{"formula": "CaMgSbI", "case": "point defect Bi_Ca in a sheet, 1 out of 8", "xc": "sX-LDA", "remark": "doubtful", "work function [eV]": 4.6}
{"formula": "KAu2AsO4", "sg": "No. 121", "xc": "DFT (r2SCAN)", "density of states within about 0.4 eV of the Fermi level [states/eV per atom]": 0.181}
{"formula": "Co2Si3Ge", "sg": "No. 224", "xc": "PET-OMat-S (machine-learned potential)", "bulk modulus [GPa]": 156}
{"formula": "SnGe5Te6", "sg": "No. 8", "case": "neutral point defect Sn_Te (site 5 of 6), 36 atoms/cell", "xc": "DFT (PBEsol)", "computed widest gap near the Fermi level [eV]": 0.226, "computed gap between filled and empty levels [eV]": 0.000}
{"formula": "InGaZnO4", "sg": "R3m", "case": "Nb substituting for In, 1 in 4", "xc": "optPBE-vdW", "substitution energy [eV]": -1.0}
{"formula": "RbLaW2O8", "sg": "No. 12", "case": "point defect P_O (site 4 of 5), 1 out of 16", "xc": "DFT (r2SCAN)", "net spin moment of the cell [μB]": 1}
{"formula": "Sn2Ge3Te5", "sg": "No. 160", "xc": "hybrid DFT (HSE06)", "computed widest gap near the Fermi level [eV]": 0.632, "computed gap between filled and empty levels [eV]": 0.632}
{"formula": "TiVO4", "sg": "No. 109", "case": "(100) surface, 9.7 Å thin film", "xc": "LDA+U", "remark": "doubtful: it includes the strain energy of another functional's geometry", "surface energy [J/m2]": 0.9}
{"formula": "Rb2NaIrBr6", "sg": "No. 164", "case": "(10-10) surface, 6.4 Å thin film", "xc": "r2SCAN+SOC", "electron affinity [eV]": 3.0}
{"formula": "TaNbMoRh", "sg": "No. 216", "case": "point defect Ir_Rh, 1 out of 8", "xc": "PET-OMat-S (machine-learned potential)", "substitution energy [eV]": -0.3}
{"formula": "Ba2Mg6Sn3", "sg": "No. 189", "case": "(10-10) surface, 22.7 Å thin film", "xc": "DFT (PBEsol)", "computed band gap [eV]": 0.0}
{"formula": "LaHf2Zn9", "sg": "No. 166", "case": "neutral point defect V_Zn (site 2 of 3), 36 atoms/cell", "xc": "DFT (r2SCAN)", "density of states within about 0.4 eV of the Fermi level [states/eV per atom]": 0.653}